DFT results

We ran r2SCAN on Sr$_{3}$Au$_{8}$Sn$_{3}$ [Pnnm] and found that its permittivity at 633 nm (ε1) is -6.6 and its permittivity at 633 nm (ε2) is 20.

When La$_{3}$YSe$_{6}$ [Pnnm] is calculated with r2SCAN+rVV10, the electron mass (along c) is 0.35 m_e, the electron mass (along b) is 0.59 m_e and the electron mass (along a) is 0.63 m_e.

When NaCeMo$_{2}$O$_{8}$ [I-4] is calculated with r2SCAN+U, the energy of formation is -2.53 eV per atom.

We ran r2SCAN on Mn$_{2}$TiGa [P4/mmm] and found that its states at the Fermi level per eV per atom of its element (Mn 3d) is 0.47, its states at the Fermi level per eV per atom of its element (Ti 3d) is 0.32, its states at the Fermi level per eV per atom of its element (Ga 4s) is 0.044 and its states at the Fermi level per eV per atom of its element (Ga 4p) is 0.15.